Sr2GeS4 (space group P21/m); hybrid DFT (HSE06); calculated lowest direct bandgap: 3.521 eV
cubic BAs (space group F-43m), at 3 GPa; DSH; calculated lowest direct bandgap: 4.243 eV; vs experiment: BAs (F-43m) at ambient pressure: smallest direct gap = 4.12 eV (298 K, ellipsometry)
Cs2CaCd2S4 (space group C2/m); DFT (r2SCAN); calculated lowest direct bandgap: 2.462 eV
MgAl2SnO6 (space group R3), +0.5% biaxial strain in the (0001) plane; PBE0-1/3; calculated lowest direct bandgap: 6.736 eV
Sr3MoO6 (space group C2/m), on the lattice of Ba3MoO6; hybrid DFT (HSE06); calculated lowest direct bandgap: 3.618 eV
Sn2Ge2STe3 (space group R3m); LC-ωPBE; calculated lowest direct bandgap: 4.995 eV
AlP (aluminium phosphide) (space group P42/mnm), +1.5% biaxial strain in the (100) plane; GW (G0W0 from PBE); calculated lowest direct bandgap: 2.404 eV; vs experiment: unstrained AlP (zincblende, F-43m): smallest direct gap = 3.63 eV (at zone centre, extrapolated to 0 K)
In2Ga2AlAs5 (space group I-4m2); DFT (r2SCAN); calculated lowest direct bandgap: 0.748 eV
r-boron monosulfide; mTASK; calculated lowest direct bandgap: 4.077 eV
K2MgSnTe4 (space group I-42m); DFT (r2SCAN); calculated lowest direct bandgap: 1.393 eV
Li2SnBr6 (space group R-3), at 4 GPa; HSE06+D3; calculated lowest direct bandgap: 3.221 eV
SrCaC4N4S4 (space group C2); DSH; calculated lowest direct bandgap: 6.385 eV
Cs5K3S2Se2 (space group Cm), +2.4% uniaxial strain along [100], other dimensions held; hybrid DFT (HSE06); calculated lowest direct bandgap: 2.809 eV
Sr2TaNO3 (space group Cmcm), -2.4% biaxial strain in the (010) plane; DFT (LDA); calculated lowest direct bandgap: 0.808 eV
Be2HgZnSe4 (space group Cm); hybrid DFT (HSE06); calculated lowest direct bandgap: 2.058 eV
NaLi2SbBr6 (space group R-3); DFT (r2SCAN); calculated lowest direct bandgap: 3.340 eV
BaMgPF (space group P4/nmm), on the lattice of BaMgAsF; DSH; calculated lowest direct bandgap: 3.011 eV
Ga7P2As2Sb3 (space group I-4m2), on the lattice of In7P2As2Sb3; LC-ωPBE+SOC; calculated lowest direct bandgap: 3.063 eV
SnB2O3F2 (space group P31m); DFT (LDA); calculated lowest direct bandgap: 4.655 eV
AlIn3P3Sb (space group Pm), +2.4% uniaxial strain along [100], other dimensions held; TASK; calculated lowest direct bandgap: 1.088 eV
Cd4SSe3 (space group R3m); GW (G0W0 from r²SCAN); calculated lowest direct bandgap: 1.566 eV
HgInPSe (space group R3m); r²SCAN+SOC; calculated lowest direct bandgap: 0.170 eV
GaAl5P5As (space group Cm), at 2 GPa; TASK; calculated lowest direct bandgap: 2.707 eV
InGaAsP (space group P-4m2), -0.75% uniaxial strain along [001]; hybrid DFT (HSE06); calculated lowest direct bandgap: 1.200 eV; strain energy per atom: 0.321 meV/atom; uniaxial stress (+ tensile, − compressive): -0.560 GPa